Computed values

With r²SCAN, we obtain for Hf$_{2}$Nb$_{2}$Zn [I4/mmm] a formation energy of -0.12 eV per atom.

Calculations on zinc metasilicate (ZnSiO$_{3}$) [R3c] with r²SCAN yield a formation energy of -2.30 eV per atom. Measurements on ZnSiO3 (phase not stated) find a formation enthalpy of -1260 kJ/mol (298 K).

With GGA-PBEsol, we obtain for Pb$_{2}$Zr$_{3}$O$_{8}$ [C2/m] a formation energy of -2.70 eV per atom.

With r²SCAN, we obtain for HgZnTe2 [I-42d] a formation energy of -0.38 eV per atom.

With GGA-PBEsol, we obtain for IrPt4Ni7 [P-3m1] a formation energy of 0.00 eV per atom.

Calculations on TiMo$_{11}$ [Cmmm] with MACE-MPA-0 (machine-learned potential) yield a formation energy of -0.07 eV per atom.

Calculations on Ba$_{2}$ZnAl [R3m] with r2SCAN+SOC yield a formation energy of -0.20 eV per atom.

Calculations on AgMn2AsTe4 [I-42m] with AM05 (remark: not the ground state; doubtful: it includes the strain energy of another functional's geometry) yield a formation energy of 0.20 eV per atom.

Calculations on Y$_{3}$ScAl$_{4}$ [P4/mmm] with r²SCAN yield a formation energy of -0.47 eV per atom.

With HSE, we obtain for Pt$_{3}$NiAl$_{4}$ [P4/mmm] a formation energy of -1.00 eV per atom.

Calculations on PtAu$_{3}$Pd$_{2}$Cu$_{6}$ [I4mm] with GGA-PBEsol yield a formation energy of -0.11 eV per atom.

Calculations on B$_{4}$CO$_{4}$ [I-4] with GGA-PBEsol yield a formation energy of -1.79 eV per atom.

Calculations on HgAlGa$_{3}$Sb$_{4}$Te [Pm] with SevenNet-l3i5 (machine-learned potential) yield a formation energy of -0.15 eV per atom.

With r²SCAN, we obtain for TaAg$_{2}$Pt$_{2}$ [Cm] a formation energy of -0.26 eV per atom.

With HSE, we obtain for Zr$_{3}$MoZn$_{2}$ [Cmmm] a formation energy of -0.21 eV per atom.

With r²SCAN, we obtain for Al$_{2}$InSb$_{3}$ [Cmc2$_{1}$] a formation energy of -0.24 eV per atom.